formula, system, method, remark, "core-level O 1s binding energy (from the vacuum level of the adsorbate-free surface, calibrated to one measured line) [eV]", core-level O 1s binding-energy shift (relative to the substrate's own line) [eV], initial-state part of the O 1s shift (relative to the substrate's own line) [eV], final-state (screening) part of the O 1s shift (relative to the substrate's own line) [eV]
(101) surface of α-cristobalite SiO₂ with a single-silanol density of 4.9 nm⁻², "surface O atom (bonded to Si, and to Ir of the adsorbate; accepting an H bond from O; 0.5 Å below the adsorbate-free surface's top heavy atom) beside the adsorbed product of the step O-H* + Ir(EtCp)(cod) → O-Ir(cod)* + EtCpH (cod = 1,5-cyclooctadiene), adsorbate coverage of 0.61 per nm²", r2SCAN ΔSCF on r2SCAN+rVV10 geometries, "its lab check passed, but had no case like this; the product may have lower forms", 535.88, -2.09, -1.19, -0.90
clean α-Al₂O₃(0001), "surface O atom (bonded to 5 Al; 2.1 Å below the adsorbate-free surface's top heavy atom; one of 3 alike) beside reacted SiCl4 (split into Cl3Si (on Al and O) and Cl (on Al)), adsorbate coverage of 0.73 per nm²", r2SCAN ΔSCF on r2SCAN+rVV10 geometries, "its lab check passed, but had no case like this; other products may be lower", 535.94, 0.60, 0.66, -0.06
clean monoclinic HfO₂(1̄11) surface, "surface O atom (bonded to 2 Hf, and to Si of the adsorbate; 0.2 Å above the adsorbate-free surface's top heavy atom) beside reacted Si2Cl6 (split into Cl4Si2 (on Hf and O) and 2 × Cl (on Hf)), adsorbate coverage of 0.76 per nm²", r2SCAN ΔSCF on r2SCAN+rVV10 geometries, "its lab check passed, but had no case like this; other products may be lower", 536.86, 1.38, 0.82, 0.56